HISS predicts that TaNbSi$_3$C$_5$ (P3m1) has an electronic density of states near the Fermi level (within about 0.4 eV) of 0.213 states/eV per atom. HISS gives the (100) surface of BaMg2O3 (Immm) (3.5 Å film) a computed bandgap energy of 4.12 eV. GGA-PBEsol gives Cl$_\text{F}$ (next to 1 Mg and 2 Mn) in MgMnF$_4$ (P2$_1$/c) (1 of 24 replaced) a net μ$_{spin}$ per cell of 0.000 Bohr magnetons and a maximum local spin moment of 4.333 Bohr magnetons. GGA-PBEsol gives Nb$_5$SiAs$_2$ (I4/mcm) a volume per atom of 15.9 Å³ per atom. HSE06 gives Sc$_3$Te$_4$ (001) (C2/m) (d$_{slab}$ = 12.6 Å) an electronic density of states near the Fermi level (within about 0.2 eV) of 0.420 states/eV per atom. OFR2 predicts that Ta$_\text{Zr}$ in barium zirconate (Imma) (1 of 8 replaced) (remark: doubtful) has a net μ$_{spin}$ per cell of 0.253 Bohr magnetons and a maximum local spin moment of 0.055 Bohr magnetons. r²SCAN gives NbW$_2$AlN$_4$ (11$\bar{2}$0) (P3m1) (d$_{slab}$ = 7.5 Å) an average distance from each atom to its closest neighbor of 1.939 Å, a distance between the top and bottom atomic planes of the slab of 6.964 Å and a shortest interatomic distance of 1.809 Å. r2SCAN+rVV10 predicts that beta-RbCrCl$_3$ (remark: not the ground state) has a maximum local spin moment of 3.588 Bohr magnetons. HSE06 gives Nb6FeAs2 (P-62m) a computed bandgap energy of 0.00 eV. HISS gives the (10-11) surface of Ti2PdCu2Zn2 (R-3m) (3.6 Å film) a magnetic moment of 0.44 μB per atom. r²SCAN predicts that Cr$_\text{Mo}$ in Ti$_2$MoPd (P4/mmm) (1 of 8 replaced) has a unit cell dimension a of 3.154 Å, a c of 6.232 Å, a ⟨d⟩ from the doped site to its 8 NNs of 2.646 Å and a relative change in mean atomic volume of -0.817 %. GGA-PBEsol predicts that the (11-20) surface of V4C3 (R-3m) (4.3 Å film) has an electronic density of states near the Fermi level (within about 0.2 eV) of 0.735 states/eV per atom. HSE06+SOC predicts that Bi$_\text{Cu}$ in delafossite YCuO$_2$ (R$\bar{3}$m) (1 of 13 replaced) (remark: doubtful: a hybrid seldom loses a moment, so this one has probably kept a false state from its start) has a computed width of the largest electronic gap close to E$_F$ of 1.630 eV, a computed energy gap between occupied and unoccupied states of 1.279 eV, a net μ$_{spin}$ per cell of 0.000 Bohr magnetons and a maximum local spin moment of 0.000 Bohr magnetons. As measured, undoped YCuO2 (phase not stated) has an optical gap of 3.5 eV. GGA-PBEsol gives neutral V$_\text{Ge}$ (site 5 of 9) in SnGe$_9$Si$_2$ (Cm) (pure-element reservoirs, 36-atom supercell) an energy of formation of 2.50 eV. r²SCAN gives Fe substituting for Cu in stannite Cu2CdSiTe4 (I-42m) (1 in 8) a net μ$_{spin}$ per cell of 3.001 Bohr magnetons and a maximum local spin moment of 2.832 Bohr magnetons. r²SCAN predicts that SrRu$_2$Ge$_2$ (101) (I4/mmm) (d$_{slab}$ = 11.9 Å) has an electronic density of states near the Fermi level (within about 0.2 eV) of 0.500 states/eV per atom.